In2Po5 in C2/m, No. 12; r2SCAN+rVV10 shifted to the HSE06 gap; refractive index at 589 nm (along b): 4.75; refractive index at 589 nm (at 20° from c): 4.45; refractive index at 589 nm (at 14° from a): 4.74
Br12Cd5Ge in C2/m, No. 12; r2SCAN+rVV10; band centre from the valence band top (filled shells, Br 4p): -2.20 eV
Cl2F4PdRb2 in I4/mmm, No. 139; r2SCAN shifted to the HSE06 gap; refractive index at long wavelengths: 1.81; electronic permittivity: 3.29; refractive index at 589 nm: 1.90; birefringence at long wavelengths: 0.333; birefringence at 589 nm: 0.442; Abbe number: 12
Gd5O12Pd2 in C2/m, No. 12; r²SCAN; magnetisation: 1.53 T; spin polarisation at Fermi level: 98 %
Al3Ba2Mg6 in P-62m, No. 189; r²SCAN; reflectance (450 nm): 60 %; reflectance (550 nm): 53 %; reflectance (633 nm): 53 %; reflectance (650 nm): 54 %
La2Zn5Si3 in P-4m2; r²SCAN; absorption of a small sphere in water (400 to 700 nm): 12 μm²/μm³; absorption of a small sphere in water (700 to 1350 nm): 3.7 μm²/μm³
Bi2InTe4 in R-3m, No. 166; r2SCAN+rVV10; bulk modulus: 33 GPa
IrNiRhV in Pmmm, No. 47; r²SCAN; resistivity times mean free path along worst axis: 12.9 ×10⁻¹⁶ Ω m²; spin polarisation of current: -37 %
PuTc2Ge2C in P4/mmm; r²SCAN; plasma frequency: 2.73 eV; rms Fermi velocity: 2.00 ×10⁵ m/s; resistivity times mean free path: 19.4 ×10⁻¹⁶ Ω m²; lowest plasma frequency: 2.36 eV; highest plasma frequency: 3.35 eV; resistivity times mean free path along best axis: 13.2 ×10⁻¹⁶ Ω m²
MgSeO3·6H2O in R3, No. 146; r2SCAN+rVV10; elastic constant (C11): 77.2 GPa; elastic constant (C12): 43.3 GPa; elastic constant (C13): 21.5 GPa; elastic constant (C33): 31.7 GPa; elastic constant (C44): 9.2 GPa; elastic constant (C14): -1.0 GPa
BiO6Ra2Ta in C2/m, No. 12; r²SCAN; mean electron mass: 0.77 electron masses
Ba2Cu2In in Cmmm; r²SCAN; electrons per atom (filled shells, In 5p): 2.6; band centre from the Fermi level (filled shells, In 5p): -1.11 eV
La3RhSn2 in Pnma, No. 62; HSE; theoretical band gap: 0.00 eV
Cr2PdSe4 in Fd-3m, No. 227; r²SCAN; field gradient's asymmetry (Se): 0.00
LaPt4Si12 in Im-3; r²SCAN; states at Fermi level with spin-orbit coupling: 0.54 per eV per atom; cohesive energy with spin-orbit coupling: 5.19 eV/atom
Zr3SnB in Cmcm; r²SCAN; resistivity times mean free path along worst axis: 30.0 ×10⁻¹⁶ Ω m²
K6SBr2Cl2 in C2/m; r2SCAN+rVV10 shifted to the HSE06 gap; refractive index at long wavelengths: 1.59; electronic permittivity: 2.52; refractive index at 589 nm: 1.63; birefringence at long wavelengths: 0.021; birefringence at 589 nm: 0.040; Abbe number: 15
AcGeN5Th2 in I4/mcm, No. 140; r²SCAN; mean Bader basin volume (Ac): 21.4 Å³; mean Bader basin volume (Th): 17.7 Å³; mean Bader basin volume (Ge): 9.0 Å³; mean Bader basin volume (N): 14.0 Å³
AsBr3Ca6P2 in C2/m, No. 12; r2SCAN+rVV10 shifted to the HSE06 gap; refractive index at long wavelengths: 2.32; electronic permittivity: 5.37; refractive index at 589 nm: 2.55; birefringence at long wavelengths: 0.042; birefringence at 589 nm: 0.118; onset of direct absorption at 1 per μm: 2.53 eV
Al3B4O12Pb in R32, No. 155; r²SCAN; plasma frequency: 1.16 eV; rms Fermi velocity: 2.03 ×10⁵ m/s; resistivity times mean free path: 85.7 ×10⁻¹⁶ Ω m²; lowest plasma frequency: 1.11 eV; highest plasma frequency: 1.18 eV; resistivity times mean free path along best axis: 83.6 ×10⁻¹⁶ Ω m²
Ag5BaSe4 in Immm, No. 71; r2SCAN+rVV10; wavelength (dip in reflectance): 720 nm; reflectance (dip in reflectance): 18 %
C24H40N2Si2 in P-1, No. 2; r2SCAN+rVV10 shifted to the HSE06 gap; refractive index at 589 nm (at 22° from c): 1.57; refractive index at 589 nm (at 9° from a): 1.74; refractive index at 589 nm (at 43° from b): 1.83
Mn4Si2Zr in P42/mnm, No. 136; r²SCAN; unscreened plasma energy of free electrons: 2.42 eV; least unscreened plasma energy over polarisations: 2.31 eV; lowest plasmon: 18.02 eV; sunlight absorbed by an opaque piece: 44 %; daylight through a 10 nm film: 23 %; width of hyperbolic range: 0.00 eV
Ni9Sb2Ti in P4/mmm, No. 123; r²SCAN; energy of formation: -0.21 eV per atom